Computed values

cubic KO3Ta, Pb on the K site, 1 out of 8; HSE (remark: doubtful: it includes the strain energy of another functional's geometry); substitution energy: 2.9 eV
In4P3As [Pmm2], Sb substituting for As, 1 in 4; GGA-PBEsol; substitution energy: 0.5 eV
Ba4Ir2O9 [P-3m1], Se on the O site (6-fold site), 1 out of 18; SevenNet-l3i5 (machine-learned potential); substitution energy: 2.7 eV
Al7InN8 [Pm], P on the N site (site 2 of 8), 1 out of 16; MACE-MPA-0 (machine-learned potential); substitution energy: 2.6 eV
AlMn2 [I4/mmm], Mg on the Mn site, 1 out of 18; LDA (remark: doubtful: it includes the strain energy of another functional's geometry); substitution energy: 2.5 eV
Mg4Zn3 [P6/mmm], In substituting for Mg (14-fold site), 1 in 24; r2SCAN+D3(BJ)-ATM; substitution energy: 0.2 eV
Cd7S5Se2 [I-4m2], Sb on the Se site, 1 out of 4; HSE (remark: doubtful); substitution energy: 2.5 eV
RuB2 [Pmmn], Cu substituting for Ru, 1 in 8; GAM; substitution energy: 3.3 eV
CrLaO8P2 [P-3], Ge on the P site, 1 out of 6; WC (remark: doubtful: it includes the strain energy of another functional's geometry); substitution energy: 3.9 eV
O2Si [C2/c], Re on the Si site (site 1 of 2), 1 out of 18; r²SCAN; substitution energy: 7.8 eV
B2 AlNi [Pm-3m], Mg on the Ni site, 1 out of 16; r²SCAN; substitution energy: 2.1 eV
Ba3Fe2O9Sn [P4/mmm], Al on the Fe site, 1 out of 4; GGA-PBEsol; substitution energy: -3.5 eV
NbPt9Zn2 [P4/mmm], Al substituting for Zn, 1 in 4; r²SCAN; substitution energy: -1.4 eV
BPt2Y [P3212], Pd on the Pt site, 1 out of 18; HSE (remark: doubtful: it includes the strain energy of another functional's geometry); substitution energy: 0.5 eV
Hf2TiPd4As4 [Pm], Si substituting for As (next to 2 Hf, 4 Pd and 1 Ti), 1 in 16; GGA-PBEsol; substitution energy: 0.3 eV
AgCl6Li2Tl [R3], Sn on the Tl site, 1 out of 4; LDA (remark: doubtful: it includes the strain energy of another functional's geometry); substitution energy: -0.7 eV
LaPtAs [P63/mmc], Ag substituting for Pt, 1 in 8; r²SCAN; substitution energy: 1.6 eV
CuLa2Pd2 [C2/m], Zn on the Cu site, 1 out of 6; HSE (remark: doubtful: it includes the strain energy of another functional's geometry); substitution energy: -0.6 eV
CdI4Zn [P-4m2], Te on the I site (next to 2 Cd), 1 out of 16; SCAN+rVV10 (remark: doubtful: it includes the strain energy of another functional's geometry); substitution energy: 1.8 eV
NbSeSi [P4/nmm], As on the Si site, 1 out of 8; LDA (remark: doubtful: it includes the strain energy of another functional's geometry); substitution energy: 0.7 eV
Ag3Ca2O6Ru [C2/m], Cd on the Ag site (3-fold site), 1 out of 9; GAM (remark: not the ground state; doubtful: it includes the strain energy of another functional's geometry); substitution energy: -0.6 eV
Fe2P2U [I4/mmm], Mn on the Fe site, 1 out of 10; PET-OMat-S (machine-learned potential); substitution energy: -0.1 eV
Cd2B2O5 [P-1], Hg substituting for B (site 1 of 2), 1 in 8; HSE; substitution energy: 8.2 eV
Mg5Pd4Sn [P4/mmm], In substituting for Mg (site 3 of 3), 1 in 20; OFR2 (remark: doubtful: it includes the strain energy of another functional's geometry); substitution energy: 0.5 eV
NTi3Zn3 [Fd-3m], Mn on the Ti site, 1 out of 12; r²SCAN; substitution energy: 1.2 eV
MgV2O6 [C2/m], Br substituting for O (2-fold site), 1 in 36; HSE (remark: doubtful: it includes the strain energy of another functional's geometry); substitution energy: 2.1 eV
La2CrAl3 [P63/mmc], W substituting for Cr, 1 in 6; GGA-PBEsol; substitution energy: 0.1 eV
CoCuScSn [F-43m], Au on the Cu site, 1 out of 8; PET-OMat-S (machine-learned potential); substitution energy: 0.0 eV
stibnite S3Sb2, Ge on the S site (2-fold site), 1 out of 24; HSE (remark: doubtful: it includes the strain energy of another functional's geometry); substitution energy: 1.4 eV
ZrTi2Sn2S10 [P3m1], Br substituting for S (site 6 of 10), 1 in 30; r2SCAN+D3(BJ) (remark: doubtful); substitution energy: 0.3 eV
Sc3VRu4 [P4/mmm], La substituting for Sc (14-fold site), 1 in 12; r²SCAN (remark: doubtful); substitution energy: 2.0 eV
Ba5TaN4F2 [Cm], P substituting for N (4-fold site), 1 in 12; PET-OMat-S (machine-learned potential); substitution energy: 0.0 eV